C20H10ClN5OS (P-1) by r2SCAN+rVV10 => average C Bader charge 0.29 e, average H Bader charge 0.17 e, average O Bader charge -1.19 e, average N Bader charge -1.30 e, average S Bader charge 0.42 e, average Cl Bader charge -0.25 e
HfTa5W6 (Immm) by r²SCAN => average Hf Bader charge 1.22 e, average Ta Bader charge 0.67 e, average W Bader charge -0.76 e
VNi4P16 (C2/c) by r²SCAN => average V Bader charge 1.22 e, average Ni Bader charge 0.22 e, average P Bader charge -0.13 e
AgCrP2S6 (P2/c) by r2SCAN+rVV10 => average Ag Bader charge 0.48 e, average Cr Bader charge 1.38 e, average P Bader charge 1.38 e, average S Bader charge -0.77 e
BaSrPd3P3 (Immm) by r²SCAN => average Ba Bader charge 1.29 e, average Sr Bader charge 1.42 e, average Pd Bader charge -0.30 e, average P Bader charge -0.60 e
NpVI6 (P-31m) by r2SCAN+U+rVV10 => average Np Bader charge 1.85 e, average V Bader charge 1.24 e, average I Bader charge -0.51 e
Hf2RhIn (P4/mmm) by r²SCAN => average Hf Bader charge 1.20 e, average Rh Bader charge -1.58 e, average In Bader charge -0.82 e
ordered LaMg0.5Zn1.5Pd2 (P-4m2) by r²SCAN => average La Bader charge 1.57 e, average Mg Bader charge 1.48 e, average Pd Bader charge -1.13 e, average Zn Bader charge -0.03 e
Li5TcN4 (Pmmn) by r²SCAN => average Li Bader charge 0.87 e, average Tc Bader charge 1.92 e, average N Bader charge -1.57 e
La3Sc2Sn3 (P6_3/mcm) by r²SCAN => average La Bader charge 1.13 e, average Sc Bader charge 1.34 e, average Sn Bader charge -1.99 e
Zr4SnN2S (P-6m2) by r²SCAN => average Zr Bader charge 1.62 e, average Sn Bader charge -1.05 e, average N Bader charge -2.00 e, average S Bader charge -1.46 e
Ti3VC2Sb2 (P3m1) by r²SCAN => average Ti Bader charge 1.51 e, average V Bader charge 1.23 e, average C Bader charge -2.02 e, average Sb Bader charge -0.85 e
BaSrCaWO6 (P222) by r²SCAN => average Ba Bader charge 1.59 e, average Sr Bader charge 1.65 e, average Ca Bader charge 1.57 e, average W Bader charge 3.14 e, average O Bader charge -1.33 e
PbFCl-type praseodymium oxide chloride by r²SCAN => average Pr Bader charge 2.19 e, average O Bader charge -1.39 e, average Cl Bader charge -0.80 e
DyVB4 (Pbam) by r²SCAN => average Dy Bader charge 1.63 e, average V Bader charge 1.14 e, average B Bader charge -0.69 e
Ag2Ga2Bi (I4/mmm) by r²SCAN => average Ag Bader charge -0.29 e, average Ga Bader charge 0.20 e, average Bi Bader charge 0.17 e
YFe2SiC (Cmcm) by r²SCAN => average Y Bader charge 1.81 e, average Fe Bader charge 0.15 e, average Si Bader charge -0.59 e, average C Bader charge -1.51 e
MnRh2Zn6 (C2/m) by r²SCAN => average Mn Bader charge 0.70 e, average Rh Bader charge -0.76 e, average Zn Bader charge 0.14 e
ordered Au7Sb0.5As0.5 (Amm2) by r²SCAN => average Au Bader charge -0.05 e, average Sb Bader charge 0.64 e, average As Bader charge 0.07 e
BaLaAuTe2S (Cmcm) by r2SCAN+rVV10 => average Ba Bader charge 1.43 e, average La Bader charge 1.78 e, average Au Bader charge -0.26 e, average Te Bader charge -0.95 e, average S Bader charge -1.05 e
CaLaSbTe (R3m) by r2SCAN+rVV10 => average Ca Bader charge 1.45 e, average La Bader charge 1.65 e, average Sb Bader charge -1.73 e, average Te Bader charge -1.38 e
Zr6RhP2 (P-62m) by r²SCAN => average Zr Bader charge 1.04 e, average Rh Bader charge -2.32 e, average P Bader charge -1.97 e
Y4Hf3O12 (P-1) by r²SCAN => average Y Bader charge 2.24 e, average Hf Bader charge 2.71 e, average O Bader charge -1.42 e
Sr2FeAmO6 (Fm-3m) by r2SCAN+U => average Sr Bader charge 1.65 e, average Fe Bader charge 1.96 e, average Am Bader charge 2.34 e, average O Bader charge -1.26 e
Ba2Au4Zn3Sn (P-4m2) by r²SCAN => average Ba Bader charge 1.33 e, average Au Bader charge -0.96 e, average Zn Bader charge 0.30 e, average Sn Bader charge 0.26 e
Sr3Al2Si3 (Cmcm) by r²SCAN => average Sr Bader charge 1.31 e, average Al Bader charge 0.87 e, average Si Bader charge -1.89 e
NaLi5F6 (C2/m) by r²SCAN => average Na Bader charge 0.88 e, average Li Bader charge 0.91 e, average F Bader charge -0.91 e
magnesium metaborate (MgB2O4) (Pbcn) by r²SCAN => average Mg Bader charge 1.78 e, average B Bader charge 2.43 e, average O Bader charge -1.66 e
Cs2SeBr4 (I4/mmm) by r2SCAN+rVV10 => average Cs Bader charge 0.85 e, average Se Bader charge 0.36 e, average Br Bader charge -0.52 e
FeScO2Cl2 (Pmm2) by r2SCAN+U+rVV10 => average Fe Bader charge 1.85 e, average Sc Bader charge 2.07 e, average O Bader charge -1.31 e, average Cl Bader charge -0.65 e
Sr2Mg2Zn (C2/c) by r²SCAN => average Sr Bader charge 1.19 e, average Mg Bader charge 0.04 e, average Zn Bader charge -2.44 e
Ca2CoNpO6 (P2_1/c) by r2SCAN+U => average Ca Bader charge 1.61 e, average Co Bader charge 1.44 e, average Np Bader charge 2.73 e, average O Bader charge -1.23 e